Simulation summary

We ran DFT-r2SCAN on indium incorporated on the titanium sublattice (In<sub>Ti</sub>) in hexagonal Si3 Ti5 (space group P6<sub>3</sub>/mcm, No. 193) (lowest-energy inequivalent site) and found that its In magnetic moment is 0 Bohr magnetons, its trace of the relaxation volume tensor is 4.3 Å^3, its nearest In–Si separation is 2.65 Å and its nearest In–Ti separation is 3.05 Å.

We ran DFT-r2SCAN on indium diffusing interstitially in orthorhombic Si2 Ti1 (space group Cmcm, No. 63) (axes a < c < b) and found that its μ(In) at the transition state is 0 Bohr magnetons, its saddle-point relaxation volume is 34.7 Å^3, its closest In-Ti contact in the saddle-point configuration is 2.59 Å and its closest In-Si contact in the saddle-point configuration is 2.62 Å.

When indium diffusing interstitially in hexagonal B2 Zr1 (space group P6/mmm, No. 191) is calculated with DFT-r2SCAN, the local magnetic moment on In in the most stable configuration is 0 Bohr magnetons, the relaxation volume Ω<sub>rel</sub> of the lowest-energy state is 31.6 Å^3, the shortest In-B distance in the lowest-energy state is 2.12 Å and the shortest In-Zr distance in the lowest-energy state is 2.68 Å.

We ran DFT-r2SCAN on indium incorporated on the titanium sublattice (In<sub>Ti</sub>) in tetragonal N1 Ti2 (space group P4<sub>2</sub>/mnm, No. 136) and found that its In magnetic moment is 0 Bohr magnetons, its trace of the relaxation volume tensor is 6.4 Å^3 and its nearest In–N separation is 2.23 Å.

We ran DFT-r2SCAN on indium diffusion by exchange with a vacancy in trigonal Al3 Ni2 (space group P-3m1, No. 164) (from substitutional In on the Ni sublattice plus an Ni vacancy, the most stable pair having In on an Al site) and found that its local magnetic moment on In in the most stable configuration is 0 Bohr magnetons, its relaxation volume Ω<sub>rel</sub> of the lowest-energy state is 10.7 Å^3, its shortest In-Ni distance in the lowest-energy state is 2.71 Å and its shortest In-Al distance in the lowest-energy state is 2.72 Å.